Calculations on SnSbTeSe2 (space group P21/m) with r2SCAN+rVV10 yield an average interband contribution to Im(ε) in the 800–2500 nm range of 9.9. Calculations on Ba₂RhBiN (space group P4/mmm, tetragonal) with r2SCAN+rVV10 yield an average interband contribution to Im(ε) in the 800–2500 nm range of 12. Calculations on Y₂Al₂Ge₂C (space group I4/mmm, tetragonal) with r2SCAN yield an average interband contribution to Im(ε) in the 800–2500 nm range of 22. Calculations on CuNbSe₂ (space group P2₁/m, monoclinic) with r2SCAN yield an average interband contribution to Im(ε) in the 800–2500 nm range of 8.1.